Calculated properties

According to PBEsol on HSE06 geometries, a hafnium–carbon defect pair (HfAl–CN) in wurtzite AlN (P63mc) (charge +1, spin 1/2, about C3v symmetry, nucleus: Al with 4 N at 1.89 Å, 4.26 Å from the atom with the most spin, mean of 6 alike) (remark: the isotropic part lacks core polarization) has an isotropic ²⁷Al HFCC of 0.00 MHz and an axial part b of the aluminum-27 hyperfine interaction (A∥ = A_iso + 2b) of 0.71 MHz.